First-principles data

Compound  Case  Theory  Remark  Bond length W-H [Å]  Shortest bond length W-W [Å]  Longest bond length W-W [Å]  Bond length W-Si (to the adsorbate) [Å]
bare W(110)  surface W atom (bonded to H and 10 W, and to Si of the adsorbate; 0.1 Å above the adsorbate-free surface's top heavy atom; one of 4 alike) beside reacted Si2H6 (split into 2 × SiH3 (on W)), coverage 0.88 per nm²  r²SCAN+rVV10  other products may be lower  1.82  2.72  3.21  2.51